[r2SCAN meta-GGA] Ti2MoCu (space group No. 123) (remark: the crystal is unstable): energy released on H2 uptake = 1.61 eV per molecule
[r2SCAN meta-GGA] Zr4Ir (space group No. 114) (remark: the crystal is unstable): energy released on H2 uptake = 2.88 eV per molecule
[r2SCAN meta-GGA] Y4Mg3Tl (space group No. 166) (remark: the crystal is unstable): energy released on H2 uptake = 2.39 eV per molecule